Computed values

| formula | case | theory | remark | result |
|---|---|---|---|---|
| bare copper(111) | reaction Ru(PhEt)(Et-chd) → Ru(PhEt)* + Et-chd* (Ru(PhEt)(Et-chd) = (1-ethyl-1,4-cyclohexadiene)(ethylbenzene)ruthenium), in-plane cell area 1.48 nm² | r²SCAN+rVV10 | its electronic state is in doubt; the saddle covers only part of the step; the saddle may be that of another motion | smallest of the 4 scissile ruthenium–carbon bond distances at the transition state 2.18 Å; longest of the 4 scissile Ru–C bond lengths in the TS geometry 4.34 Å; lower bound on the imaginary frequency along the reaction coordinate at the transition state 43 1/cm; ΔE_ZPE of the transition state with respect to the isolated reactants -0.14 eV |
| bare W2N(001) isostructural with tetragonal β-Mo2N | reaction Ru(tmm)(CO)3 → Ru(tmm)(CO)2* + CO* (Ru(tmm)(CO)3 = tricarbonyl(trimethylenemethane)ruthenium), in-plane cell area 1.46 nm² | r²SCAN+rVV10 | an unconfirmed saddle; the saddle may be that of another motion; the slab has a lower form | dTS(Ru–C) of the bond cleaved in the reaction 3.26 Å; lower bound on the imaginary frequency along the reaction coordinate at the transition state 18 1/cm |